First-principles data

Q: What does transition-state theory on r²SCAN+rVV10 give for the reaction O-H* + MoOF4 → O-MoOF3* + HF at a full inhibitor layer of (dimethylamino)trimethylsilane (bound by SiMe3(NMe2) + H* → SiC3H9* + C2H7N; 2.8 per nm²), less one molecule per cell, on amorphous SiO2 with 4.1 OH per nm² (1.45 nm² cell, gas at 10 Pa) (remark: not checked against measurements; one patch of a glass that a learned potential made; the slab has a lower form; with estimated vibrations)?
A: The Arrhenius Ea of the reaction from the adsorbed state at 400 °C is 1.00 eV, the log10 of the attempt frequency for reaction from the adsorbed state in s⁻¹ at 400 °C is 13.2, the log10 of the forward rate constant from the adsorbed state (s⁻¹) at 400 °C is 5.7, the log10(k_−1/s⁻¹) for the reverse step at 400 °C is 7.9, the Ea,des of the gaseous product at 400 °C (Arrhenius) is 0.71 eV and the lg(A/s⁻¹), desorption of the gaseous product, T = 400 °C is 15.1.